DFT results

Calculations on chalcopyrite magnesium germanium phosphide (light: 520, lifetime: 1, gap: HSE06, bands: semilocal) with a photovoltaic cell's simulation (drift-diffusion, with HSE06's gap and AMSET on r2SCAN's bands) yield a cell efficiency under the laser at 520 nm of 3.4 %, an open-circuit voltage under the laser at 520 nm of 1.40 V, a short-circuit current per watt under the laser at 520 nm of 34 mA/W and a fill factor under the laser at 520 nm of 72 %.